[rigid-ion Morse (force field)] Ge2ZrTiO8 (P2), +1.5% biaxial strain in the (001) plane: ΔE vs. the undeformed cell = 5.480 meV atom⁻¹, half-trace of the in-plane stress tensor (compression negative) = 5.029 GPa
[DFT-LDA] ordered Mg0.5Cd0.5Te (P3m1), +3% uniaxial strain along [11-20]: ΔE vs. the undeformed cell = 3.201 meV atom⁻¹, uniaxial tensile stress (negative in compression) = 1.057 GPa
[GFN1-xTB (tight binding)] 4H-SiC, -0.8% uniaxial strain along [0001]: ΔE vs. the undeformed cell = 0.981 meV atom⁻¹, uniaxial tensile stress (negative in compression) = -3.458 GPa
[rSCAN] Al4PAs2Sb (Pmm2), +2.4% uniaxial strain along [100], other dimensions held: ΔE vs. the undeformed cell = 5.617 meV atom⁻¹, uniaxial tensile stress (negative in compression) = 3.124 GPa
[MACE-MPA-0 (machine-learned potential)] YSc3AlInN6 (Pmm2), -1.6% uniaxial strain along [100]: ΔE vs. the undeformed cell = 3.356 meV atom⁻¹, uniaxial tensile stress (negative in compression) = -5.734 GPa
[r2SCAN meta-GGA] Ti6GaPb (P-6m2), +1% uniaxial strain along [11-20]: ΔE vs. the undeformed cell = 0.209 meV atom⁻¹, uniaxial tensile stress (negative in compression) = 0.506 GPa
[PET-OMat-S (machine-learned potential)] Sc4AlGaN6 (C2/m), +2.4% biaxial strain in the (001) plane, other dimensions held: ΔE vs. the undeformed cell = 18.72 meV atom⁻¹, half-trace of the in-plane stress tensor (compression negative) = 10.96 GPa
[PBE+D3] Bi2Te (P-3m1), -0.75% biaxial strain in the (0001) plane: ΔE vs. the undeformed cell = 0.376 meV atom⁻¹, half-trace of the in-plane stress tensor (compression negative) = -0.262 GPa